{"compound": "Co2Fe3Ti(PO4)6", "space_group": "R3", "method": "r2SCAN+U", "Pugh's ductility index (B/G)": 2.72, "longitudinal speed of sound [km/s]": 7.52, "sound velocity vT (shear mode) [km/s]": 3.74, "average sound velocity [km/s]": 4.19, "TD [K]": 546, "minimum lattice thermal conductivity κ_min [W/mK]": 1.6}
{"compound": "Pd3Cu2Au7", "space_group": "Fmmm", "method": "r2SCAN", "reflectivity for light of wavelength 450 nm [%]": 52, "reflectivity for light of wavelength 550 nm [%]": 56, "reflectivity for light of wavelength 633 nm [%]": 60, "reflectivity for light of wavelength 650 nm [%]": 61}
{"compound": "HfVZn4", "space_group": "F-43m", "method": "r2SCAN", "plasma frequency ωp [eV]": 2.76, "root-mean-square Fermi velocity [×10⁵ m/s]": 3.52, "interconnect figure of merit ρλ [×10⁻¹⁶ Ω m²]": 24.6, "degree of transport spin polarisation [%]": -60}
{"compound": "RbBaDyBr6", "space_group": "P-31c", "method": "r2SCAN+rVV10", "heat of formation [eV atom⁻¹]": -2.2}
{"compound": "Li4UO5", "space_group": "I4/m", "method": "HSE06", "theoretical band gap [eV]": 4.0}
{"compound": "trigonal sodium lithium sulfate", "method": "r2SCAN", "E above hull [meV per atom]": 0.0, "cohesive energy [eV atom⁻¹]": 4.43, "density [g cm⁻³]": 2.55, "lab value": "density 2.54 g/cm³ (hexagonal)"}
{"compound": "TiTaIrPt", "space_group": "I-4m2", "method": "r2SCAN", "volume [A^3/atom]": 16}
{"compound": "LaAg2O4", "space_group": "I41/a", "method": "HSE06", "theoretical band gap [eV]": 1.6}
{"compound": "Ac2N2Se", "space_group": "C2/c", "method": "HSE06", "theoretical Eg^dir [eV]": 1.70, "theoretical fundamental gap including spin–orbit effects [eV]": 1.40, "theoretical SOC-corrected minimum direct gap [eV]": 1.71}
{"compound": "Ca2IrPd3As4", "space_group": "P-4m2", "method": "r2SCAN", "As 4p orbital occupancy per atom": 3.7, "As 4p-band center vs. EF (occupied states) [eV]": -4.14}
{"compound": "MgAg14Au", "space_group": "Amm2", "method": "r2SCAN", "average Bader volume per Mg atom [Å³]": 6.2, "average Bader volume per Ag atom [Å³]": 17.8, "average Bader volume per Au atom [Å³]": 22.2}
{"compound": "La7ReCl12", "space_group": "R-3", "method": "r2SCAN+rVV10", "electric field gradient Vzz at Re [×10²¹ V/m²]": -11.5, "rhenium electric field gradient (EFG) asymmetry parameter": 0.00, "Re quadrupolar coupling magnitude [MHz]": 538, "maximum rhenium nuclear quadrupole resonance (NQR) frequency [MHz]": 161}